Simulation summary

Calculations on In3SbTe2 in Immm, no. 71 with optB88-vdW yield a DOS within ~0.2 eV of EF of 0.317 states/eV per atom.

With PET-OMat-S (machine-learned potential), we obtain for Y2CoPtB in P4/mmm, no. 123 a volume of 18.6 Å3/atom.

With DFT (PBEsol), we obtain for NaInSe2 in P-3m1 (-3% biaxial strain in the (0001) plane) (remark: without LO-TO splitting) a highest optical phonon frequency at Γ of 220 cm^-1.

With HSE06 hybrid DFT, we obtain for BaAg2S2 in I41/amd, no. 141 a computed smallest valence-to-conduction band gap at the same k-point of 3.170 eV.

With DFT (PBEsol), we obtain for Ti2TaAl in Fm-3m, no. 225 a K0 of 144 GPa.

With AM05, we obtain for Al5Sn in Cmmm a DOS within ~0.2 eV of EF of 0.425 states/eV per atom.

Calculations on SbAsV2O8 in P2 with r2SCAN meta-GGA yield a lowest Γ-point phonon frequency excluding acoustic modes (imaginary reported as negative) of -213.2 cm^-1.

With DFT (PBEsol), we obtain for Al3PSb2 in P3m1 (at 4.5 GPa) a volume of 24.4 Å3/atom.

Calculations on IrPdCuAl in F-43m, no. 216 (uniaxial [110] strain of -0.5%) with r2SCAN meta-GGA (remark: without LO-TO splitting) yield a highest optical phonon frequency at Γ of 300 cm^-1.

Calculations on Mg2PbSiSb4 in I-4, no. 82 (-0.8% (001) biaxial strain) with r2SCAN meta-GGA yield an a-axis length of 6.439 Å, a cell length c of 12.74 Å, a density of 4.847 g cm⁻³, a mean NN distance of 2.684 Å, a shortest Si–neighbor distance in the first coordination shell of 2.584 Å and a d_max from Si to its first coordination shell of 2.584 Å.

With vdW-DF-cx, we obtain for Pd2CuIn in P4/mmm, no. 123 a volume of 15.2 Å3/atom.

Calculations on HgZn3SSe3 in P3m1, no. 156 with HSE06 hybrid DFT yield an E_form of -0.72 eV/atom.

Calculations on KLiAl2Si2 in P4mm, no. 99 with PBEsol+D3 yield a DOS within ~0.2 eV of EF of 0.147 states/eV per atom.

With TM, we obtain for BaTiF6 in R-3m, no. 166 a volume of 14.1 Å3/atom.

With DFT-LDA, we obtain for YScCu2O2S2 in P4mm, no. 99 a computed band gap of 1.30 eV.

Calculations on TaNb3S8 in R3m, no. 160 with rVV10 yield an E_form of -1.17 eV/atom.

Calculations on Ti2N2O in I4/mmm (on the lattice of Zr2N2O) with r2SCAN meta-GGA (remark: doubtful) yield a lowest Γ-point phonon frequency excluding acoustic modes (imaginary reported as negative) of -199.9 cm^-1.

With SG4, we obtain for Sn5Ge4Si in Imm2, no. 44 (6 GPa) a DOS within ~0.2 eV of EF of 0.085 states/eV per atom.

Calculations on TaSi2C3 in P3m1, no. 156 with DFT (PBEsol) yield an elastic constant C33 of 435.5 GPa, an elastic constant C44 of 54.54 GPa, a Poisson's ratio from the Hill-averaged bulk and shear moduli of 0.296, a polycrystalline longitudinal elastic wave velocity vl of 7.291 km/s, a polycrystalline transverse sound velocity of 3.921 km/s and a Debye characteristic temperature from elastic data of 576.6 K.

With r2SCAN meta-GGA, we obtain for MnFe2Si in Fm-3m, no. 225 (uniaxial [001] strain of +0.75%) a DOS within ~0.2 eV of EF of 0.847 states/eV per atom, a Fermi velocity averaged over the Fermi surface of 1.576 10⁵ m/s, a spin polarization near EF of 99.29 %, a largest local spin magnetic moment μ_spin of 2.819 μB, an E_strain of -0.656 meV per atom and a uniaxial stress (+ tensile, − compressive) of -1.253 GPa.

With r2SCAN meta-GGA, we obtain for Zr3C2 in R-3m, no. 166 a volume of 15.7 Å3/atom.

With HSE12s, we obtain for ZrIrAgAl in F-43m, no. 216 a DOS within ~0.2 eV of EF of 0.601 states/eV per atom and a Fermi velocity averaged over the Fermi surface of 4.304 10⁵ m/s.

With MACE-MPA-0 (machine-learned potential), we obtain for SrMg2Zn2 in C2/m, no. 12 a K0 of 31 GPa.

With HSE06 hybrid DFT, we obtain for CaSiF6 in Fm-3m, no. 225 a K0 of 67 GPa.

Calculations on SrZrGe2O7 in C2 with r2SCAN meta-GGA yield an a-axis length of 7.211 Å, a cell parameter along the b axis of 8.888 Å, a cell length c of 4.859 Å, a density of 4.724 g cm⁻³, a mean NN distance of 1.834 Å and an angle β between the conventional lattice vectors a and c of 100.1 °.

With DFT (PBEsol), we obtain for Cu2Au3Sn in C2/m, no. 12 an E_form of -0.03 eV/atom.

Calculations on NaAlSiSe4 in I-4, no. 82 with DFT (PBEsol) yield a lowest Γ-point phonon frequency excluding acoustic modes (imaginary reported as negative) of 60.01 cm^-1, an average electronic part of the relative permittivity of 5.652, a static refractive index n(0) averaged over directions of 2.377 and a Δn (ne − no) of -0.037.

Calculations on ScTaO4 in C2/m, no. 12 with r2SCAN+D3(BJ)-ATM yield a me* of 0.94 m_e.

Calculations on Ta5NbC2N4 in Amm2 with r2SCAN+SOC yield a DOS within ~0.4 eV of EF of 0.230 states/eV per atom.

Calculations on AgPtAs in F-43m, no. 216 with SCAN yield a computed band gap of 0.00 eV.

Calculations on LiAuO2 in C2/m, no. 12 with HSE06 hybrid DFT yield a computed smallest valence-to-conduction band gap at the same k-point of 3.384 eV and a median energy of optical transitions of 7.565 eV.

Calculations on RuTi3CN in Amm2, no. 38 with r2SCAN meta-GGA yield a density of 6.117 g cm⁻³, a mean NN distance of 2.021 Å, an a-axis length of 3.056 Å, a cell parameter along the b axis of 6.996 Å, a cell length c of 6.875 Å and an avg. NN distance at the Ru site (3 neighbors) of 2.101 Å.